[AM05] K2NaLiAu4S4 (Imm2) (remark: doubtful: it includes the strain energy of another functional's geometry): ΔH_mix relative to KNaAu2S2 (Amm2) and KLiAu2S2 (Amm2) = -0.095 meV/atom